DFT results

GGA-PBE gives GdLu2ScO6 [P-1, triclinic] a ρ_calc of 7.64 g/cm³, an energy above the convex hull of competing phases of 5 meV atom⁻¹ and a cohesive energy per atom of 7.00 eV atom⁻¹.
r²SCAN+rVV10 gives Cu2MnTe2 [P-3m1, trigonal] a ρ_calc of 6.33 g/cm³, a cohesive energy per atom of 3.57 eV atom⁻¹ and a N(EF) of 0.042 per eV per atom.
r²SCAN+U+rVV10 gives ScVO3 [P63mc, hexagonal] a ρ_calc of 4.26 g/cm³ and an energy above the convex hull of competing phases of 112 meV atom⁻¹.
Experiment gives MnO2 (phase not stated) a cohesive energy of 1299.1 kJ/mol (298 K). Experiment gives MnO2 (pyrolusite (beta, rutile type), P42/mnm) a density of 5 g/cm³ (approximate value). GGA-PBE gives MnO2 [R-3m] a ρ_calc of 3.73 g/cm³, an energy above the convex hull of competing phases of 35 meV atom⁻¹ and a cohesive energy per atom of 5.03 eV atom⁻¹.
When CsH (Fm-3m) is measured, the density is 3410 kg/m³ (298 K) and the cohesive energy is 82.7 kcal/mol (298 K). r²SCAN predicts that cesium hydride [Cmcm, orthorhombic] has a ρ_calc of 3.76 g/cm³, an energy above the convex hull of competing phases of 22 meV atom⁻¹ and a cohesive energy per atom of 1.75 eV atom⁻¹.
r²SCAN predicts that MoBP [P63/mmc, hexagonal] has a ρ_calc of 6.75 g/cm³, an energy above the convex hull of competing phases of 1153 meV atom⁻¹, a cohesive energy per atom of 4.49 eV atom⁻¹ and a N(EF) of 0.67 per eV per atom.
GGA-PBE predicts that Ir9Sn5B4 [P-62m, hexagonal] has a ρ_calc of 13.80 g/cm³, an energy above the convex hull of competing phases of 25 meV atom⁻¹, a cohesive energy per atom of 6.17 eV atom⁻¹ and a N(EF) of 0.19 per eV per atom.
r²SCAN predicts that alpha-BaAl2Ge2 has a ρ_calc of 4.64 g/cm³, an energy above the convex hull of competing phases of -116 meV atom⁻¹, a cohesive energy per atom of 3.89 eV atom⁻¹ and a N(EF) of 0.05 per eV per atom.
GGA-PBE predicts that Nd4O5Te [I-4, tetragonal] has a ρ_calc of 6.81 g/cm³ and an energy above the convex hull of competing phases of 77 meV atom⁻¹.
As measured, CsClO4 (H0_2, Pnma) has a density of 3.327 g/cm³. r²SCAN predicts that cesium perchlorate [I41/amd, tetragonal] has a ρ_calc of 3.46 g/cm³ and a cohesive energy per atom of 2.97 eV atom⁻¹.
Experiment gives Cr3Si (Pm-3n) a density of 6.54 g/cm³. r²SCAN gives trichromium silicide [Pm-3n, cubic] (ISPIN = 1) a ρ_calc of 6.80 g/cm³, a cohesive energy per atom of 3.94 eV atom⁻¹ and a N(EF) of 0.64 per eV per atom.
r²SCAN+rVV10 gives LaAuSb [P63/mmc, hexagonal] a ρ_calc of 9.51 g/cm³, an energy above the convex hull of competing phases of 2 meV atom⁻¹, a cohesive energy per atom of 4.72 eV atom⁻¹ and a N(EF) of 0.04 per eV per atom.